DFT results

[LAK] V_O defect in the TiN(001)–a-HfO2–TiN(001) sandwich, mixed Hf/Ti site (2 Hf, 1 Ti), 2.0 Å from the electrode's outermost plane at interface 1, 8.6×10¹³ cm⁻² (remark: one site in one model): number of electrons the electrode gains from the defect, from Bader analysis = 0.59
[r2SCAN meta-GGA] interstitial O in a stack of amorphous ZrO2 between TiN(001) electrodes with 5.2 more O per nm², 1.7 Å from the electrode's outer plane at interface 2, 8.6×10¹³ per cm² (remark: one site in one model): number of electrons the electrode gains from the defect, from Bader analysis = -0.98, d_min of the O atom (bond to Ti) = 1.86 Å, charge state of the O atom by Bader charge partitioning = -1.17 e
[LAK] H substituting for O in an orthorhombic Hf0.5Zr0.5O2 stack between TiN(111) electrodes with 5.6 nm⁻² excess O, mixed Ti/Zr site (3 Ti, 1 Zr), 1.2 Å from the electrode's outermost plane at interface 2, 6.3×10¹³ cm⁻² (remark: one site in one model): number of electrons the electrode gains from the defect, from Bader analysis = 0.33, charge state of the H atom by Bader charge partitioning = -0.82 e
[r2SCAN meta-GGA] V_O in Pt(111)/a-HfO2/Pt(111), N = 9.9×10¹³ cm⁻², a-HfO2 site coordinated to 4 Hf, 5.2 Å from the electrode's outermost plane at interface 2 (remark: one site in one model): number of electrons the electrode gains from the defect, from Bader analysis = 0.88, shortest Hf–Hf interatomic distance across the vacancy = 3.27 Å